Simulation summary

GGA-PBEsol run on vanadium trioxide (space group R-3m, no. 166), at a pressure of 2 GPa finished: change in volume = -4.939 %
GGA-PBE run on Zn3Sn3As4 (space group P-42m, no. 111), at a pressure of 1 GPa finished: change in volume = -2.018 %
GGA-PBEsol run on hcp Cd (space group P63/mmc), at 2 GPa finished: change in volume = -3.125 %
r²SCAN run on SnHfPb2O6 (space group P4/mmm, no. 123), at a pressure of 20 GPa finished: change in volume = -8.736 %
GGA-PBE run on MgSnZn2O4 (space group P-42m), at 8 GPa finished: change in volume = -6.394 %
GGA-PBEsol run on C5SnN8 (space group I-4, no. 82), at a pressure of 9 GPa finished: change in volume = -6.079 %
LDA run on MoNbN2 (space group P-3m1, no. 164), at a pressure of 5 GPa finished: change in volume = -1.315 %
PBE+D3(BJ) run on ReMoP2Cl2 (space group P-6m2, no. 187), at a pressure of 2 GPa finished: change in volume = -2.890 %
GGA-PBEsol run on lanthanum scandate (space group I4/mcm, no. 140), at a pressure of 2.5 GPa finished: change in volume = -1.446 %
GGA-PBEsol run on Sc2ZnSnO6 (space group P-6m2), at 2 GPa finished: change in volume = -1.174 %
GGA-PBEsol run on NbCrN2 (space group R-3m, no. 166), at a pressure of 20 GPa finished: change in volume = -5.716 %
GGA-PBEsol run on ordered Sn0.2Si0.8C (space group I-4m2, no. 119), at a pressure of 10 GPa finished: change in volume = -4.426 %
GGA-PBEsol run on CdCs2S2O6 (space group R-3m, no. 166), at a pressure of 1.5 GPa finished: change in volume = -4.051 %
PBE+D3(BJ) run on ordered Sn0.5Ge0.5S1.75Se0.25 (space group P3m1, no. 156), at a pressure of 8 GPa finished: change in volume = -13.64 %
GGA-PBE run on ordered Zr0.5Ti0.5O2 (space group P-4m2, no. 115), at a pressure of 2 GPa finished: change in volume = -1.347 %
GGA-PBEsol run on HgZnSTe (space group P3m1), at 4.5 GPa finished: change in volume = -7.456 %
GGA-PBE run on ZrTi2SrO6 (space group P4/mmm, no. 123), at a pressure of 16 GPa finished: change in volume = -7.352 %
GGA-PBE run on NiRhCo2P2 (space group P-62m, no. 189), at a pressure of 10 GPa finished: change in volume = -4.435 %
GGA-PBEsol run on PdFe2Ru (space group P4/mmm, no. 123), at a pressure of 8 GPa (remark: doubtful) finished: change in volume = -3.777 %
PBE+D3(BJ) run on 1T-SnSSe, at a pressure of 2 GPa finished: change in volume = -5.361 %
GGA-PBEsol run on Si3GeSn2 (space group I-4m2, no. 119), at a pressure of 3 GPa finished: change in volume = -4.005 %
GGA-PBEsol run on Al2ScBiO6 (space group I-42m, no. 121), at a pressure of 4 GPa finished: change in volume = -1.870 %
r²SCAN run on palladium silicide (space group P63/mmc, no. 194), at a pressure of 6 GPa finished: change in volume = -3.086 %
GGA-PBE run on ordered PbHf0.5Zr0.5O3 (space group P4/mmm, no. 123), at a pressure of 4 GPa finished: change in volume = -2.330 %
r2SCAN+D3(BJ) run on ordered In0.25Ga0.75Se0.75S0.25 (space group P3m1, no. 156), at a pressure of 4.5 GPa finished: change in volume = -10.01 %
GGA-PBE run on L10 ZnPt, at a pressure of 6 GPa finished: change in volume = -3.129 %
rVV10 run on ReMoTe4 (space group P-6m2, no. 187), at a pressure of 2 GPa finished: change in volume = -4.645 %
r²SCAN run on K2ZrMoO6 (space group P4/mmm), at 4 GPa finished: change in volume = -2.319 %
GGA-PBE run on TaSbO5 (space group I4mm, no. 107), at a pressure of 6 GPa finished: change in volume = -4.841 %
GGA-PBEsol run on ZrBaO2Cl2 (space group P4mm, no. 99), at a pressure of 4 GPa finished: change in volume = -8.207 %
GGA-PBE run on PbCdS2 (space group P3m1), at 1 GPa finished: change in volume = -2.458 %
rVV10 run on gallium(III) nitride (space group P63/mmc, no. 194), at a pressure of 1.5 GPa finished: change in volume = -4.912 %